formula; symmetry; system; method; remark; result
MoAs; Cmcm; -; GGA-PBEsol; -; B_0 201 GPa
LaSiNbO6; P-31c; -; HSE; -; elastic Debye temperature θ_D 513.7 K
CoTeBr; P3m1; -; r²SCAN+rVV10; -; "directionally averaged hole effective mass (harmonic mean) 1.614 mₑ; shear modulus (VRH average) 17.04 GPa; VRH Young's modulus 43.66 GPa; c11 117.1 GPa; c12 35.83 GPa"
Zr2Co3Ni; R-3m; +1.5% biaxial strain in the (10-10) plane; EAM (force field); -; "E_strained − E_unstrained 4.791 meV/atom; average in-plane stress (σ_xx + σ_yy)/2 (tensile > 0) 3.648 GPa"
Y3NbO7; Cmcm; +0.8% biaxial strain in the (001) plane; evGW0@r²SCAN; -; calculated smallest valence-to-conduction band gap at the same k-point 5.199 eV
Ba4WSnO8; P4/mmm; -; SCAN; -; DOS near E_F (about ±0.4 eV) 0.210 states/eV per atom
C8H6N2O2Se4; P-1; -; rVV10; -; cell volume per atom 13.1 A^3/atom
Hf2FeAl; P4/mmm; spins parallel; GGA-PBEsol; doubtful; DOS near E_F (about ±0.4 eV) 0.646 states/eV per atom